Relaxed structures from a DFT study of Cl at the Σ3 (111)[1-10] symmetric tilt grain boundary in bcc W

They can include metastable forms and reference structures, such as a clean host or a free molecule. Learned potentials proposed many of the starting structures, and made any amorphous part.

A bicrystal and its third vector (ClW120), relaxed in r2SCAN:
121
Lattice="8.9633 0 0 4.4816 7.7624 0 0 0 28.3096" pbc="T T T"
W 2.241 3.876 0
W 6.723 3.878 0
W 4.484 7.761 0
W 8.961 7.761 0
W 4.48 2.584 1.244
W 8.965 2.584 1.244
W 6.722 6.468 1.244
W 11.204 6.466 1.245
W 2.242 1.29 2.009
W 6.723 1.291 2.002
W 4.48 5.173 2.003
W 8.963 5.172 2.002
W 2.241 3.878 2.901
W 6.723 3.878 2.9
W 4.482 7.76 2.901
W 8.964 7.759 2.902
W 4.483 2.585 3.864
W 8.964 2.584 3.865
W 6.723 6.465 3.864
W 11.203 6.466 3.862
W 6.722 1.291 4.747
W 4.483 5.172 4.746
W 8.963 5.172 4.747
W 2.241 1.291 4.75
W 2.241 3.878 5.663
W 6.724 3.878 5.663
W 4.483 7.76 5.663
W 8.964 7.759 5.663
W 4.483 2.585 6.593
W 8.964 2.585 6.594
W 6.723 6.465 6.593
W 11.204 6.466 6.588
W 2.241 1.291 7.504
W 6.723 1.294 7.501
W 4.485 5.17 7.499
W 8.961 5.171 7.502
W 4.476 0.001 8.424
W 2.241 3.876 8.426
W 6.723 3.879 8.428
W 4.484 7.762 8.426
W 4.482 2.586 9.346
W 8.966 2.584 9.345
W 6.722 6.465 9.346
W 11.203 6.467 9.307
W 2.242 1.291 10.239
W 6.725 1.288 10.231
W 4.475 5.177 10.229
W 8.968 5.173 10.231
W 0.012 0.001 11.187
W 4.467 0.006 11.178
W 2.244 3.867 11.187
W 6.734 3.872 11.18
W 11.147 6.5 12.005
W 4.489 2.58 12.1
W 8.966 2.584 12.1
W 6.731 6.463 12.1
W 4.596 5.107 12.847
W 2.242 1.291 12.9
W 6.709 1.331 12.89
W 8.923 5.165 12.889
W 0.074 0.099 14.154
W 2.191 3.764 14.155
W 6.759 3.858 14.154
Cl 11.805 6.119 14.155
W 8.985 7.747 14.155
W 2.24 1.292 15.41
W 6.707 1.331 15.42
W 8.921 5.165 15.42
W 4.594 5.107 15.464
W 4.487 2.58 16.21
W 8.965 2.584 16.21
W 6.73 6.464 16.21
W 11.146 6.5 16.304
W 0.01 0.001 17.123
W 4.466 0.006 17.131
W 2.243 3.868 17.123
W 6.733 3.873 17.129
W 2.241 1.291 18.07
W 6.724 1.288 18.078
W 4.473 5.177 18.08
W 8.966 5.173 18.078
W 4.481 2.586 18.964
W 8.965 2.584 18.964
W 6.721 6.466 18.964
W 11.202 6.467 19.002
W 0.002 -0.001 19.884
W 4.475 0.001 19.886
W 2.24 3.876 19.884
W 6.722 3.879 19.881
W 2.24 1.292 20.806
W 6.722 1.294 20.808
W 4.485 5.17 20.811
W 8.96 5.171 20.808
W 4.482 2.586 21.717
W 8.962 2.585 21.716
W 6.722 6.465 21.717
W 11.204 6.466 21.721
W 2.24 3.878 22.646
W 6.723 3.878 22.647
W 4.482 7.761 22.646
W 8.963 7.759 22.646
W 2.241 1.291 23.559
W 6.722 1.291 23.563
W 4.482 5.172 23.563
W 8.962 5.172 23.562
W 4.482 2.585 24.445
W 8.964 2.585 24.445
W 6.722 6.465 24.445
W 11.203 6.466 24.447
W 2.241 3.878 25.408
W 6.722 3.878 25.41
W 4.481 7.759 25.408
W 8.963 7.76 25.408
W 2.242 1.29 26.301
W 6.723 1.291 26.308
W 4.48 5.173 26.306
W 8.963 5.172 26.308
W 4.48 2.584 27.065
W 8.965 2.584 27.066
W 6.722 6.468 27.065
W 11.204 6.466 27.065

A bicrystal and its third vector (ClW60), relaxed in r2SCAN:
61
Lattice="4.4816 0 -0.0004 0 7.7624 -0.0003 -0.0024 -0.0011 28.4806" pbc="T T T"
W 2.234 3.864 0
W 4.477 7.748 0
W 4.474 2.576 1.244
W 2.234 6.457 1.245
W 2.234 1.282 2
W 4.474 5.162 1.999
W 2.233 3.871 2.901
W 4.475 7.75 2.898
W 4.474 2.575 3.861
W 2.232 6.456 3.86
W 2.234 1.281 4.747
W 4.473 5.163 4.747
W 2.233 3.868 5.661
W 4.473 7.751 5.663
W 4.474 2.575 6.589
W 2.233 6.457 6.59
W 2.231 1.282 7.505
W 4.474 5.16 7.501
W 2.233 3.87 8.422
W 4.472 7.749 8.42
W 4.475 2.581 9.331
W 2.227 6.453 9.326
W 2.237 1.284 10.219
W 4.468 5.166 10.238
W 2.241 3.872 11.178
W 4.469 7.734 11.167
W 0.019 2.578 12.077
W 2.175 6.435 12.07
W 2.263 1.351 12.893
W 0.026 5.058 12.918
W 0.086 0.696 14.238
W 2.194 3.718 14.244
Cl 3.202 6.595 14.242
W 2.261 1.345 15.587
W 0.023 5.049 15.562
W 0.016 2.569 16.406
W 2.173 6.425 16.413
W 2.238 3.864 17.305
W 4.467 7.724 17.313
W 4.465 5.157 18.244
W 2.235 1.275 18.262
W 4.473 2.572 19.15
W 2.225 6.445 19.156
W 2.23 3.861 20.06
W 4.469 7.74 20.059
W 2.229 1.273 20.977
W 4.472 5.151 20.98
W 4.471 2.566 21.892
W 2.231 6.449 21.892
W 2.231 3.859 22.82
W 4.471 7.742 22.817
W 2.232 1.273 23.735
W 4.471 5.154 23.734
W 4.472 2.567 24.621
W 2.23 6.448 24.622
W 2.231 3.862 25.581
W 4.473 7.741 25.582
W 2.231 1.273 26.482
W 4.471 5.153 26.482
W 4.472 2.566 27.237
W 2.231 6.448 27.238
